First-principles data

Formula  Symmetry  Case  Method  Result
La2Pd2Ge  C2/c  -  r2SCAN meta-GGA  calculated energy gap 0.00 eV
Ho2TeS2  Immm  -  r2SCAN meta-GGA  cell volume per atom 29.6 Å³ per atom
NaHgAsO4  Cmcm  -  r2SCAN meta-GGA  magnetic moment 0.00 μB/atom
ordered GaAs0.75P0.25  P-43m  (100) slab  r2SCAN meta-GGA  E_surf 1.09 J/m²
Hf3Ni5  Cmcm  -  r2SCAN meta-GGA  crystal density 12.05 g/cm3; formation energy ΔE_cp relative to the most competing phases 40 meV per atom; crystal binding energy relative to isolated atoms 5.78 eV/atom; N(E_F) 0.62 per eV per atom
HfNiPb  F-43m  nonmagnetic calculation  r2SCAN meta-GGA  cell volume per atom 19.5 Å³ per atom
MgGa2Te4  I-4  -  r2SCAN+rVV10  crystal density 5.01 g/cm3; formation energy ΔE_cp relative to the most competing phases -5 meV per atom; crystal binding energy relative to isolated atoms 3.13 eV/atom
Mn2Fe  I4/mmm  -  r2SCAN meta-GGA  cell volume per atom 13.0 Å³ per atom
In2SbSe  P4/mmm  (001) slab  DFT (PBEsol)  E_surf 0.36 J/m²
Cd3PCl3  P-3m1  -  r2SCAN+rVV10  ΔH_f -0.97 eV/atom
MnP-type RhSb  -  (210) slab  r2SCAN meta-GGA  E_surf 0.98 J/m²
L21 Co2ZrAl  -  double counting: fixed, kelvin: 600  r2SCAN+DMFT at 600 K with a fixed double counting  magnetic-ion character at the poorer band edge in DMFT, set to 0 if gapless or if a wide band determines the gap 0.00 %